Computed values

formula  case  method  remark  log10 of the rate constant in s⁻¹ for reaction from the adsorbed state at 25 °C  log10 of the rate constant in s⁻¹ for reaction from the adsorbed state at 250 °C  log10 of the rate constant in s⁻¹ for reaction from the adsorbed state at 600 °C
α-cristobalite SiO2(101) with 4.9 single silanols per nm²  etch step (*O)3SiBr + HCl(g) → (*O)2SiBrCl + *OH (HCl breaking the Si-O back bond), 1.63 nm² cell  transition-state theory on r2SCAN+rVV10  this method missed its lab check on barriers  -20.2  -6.4  0.9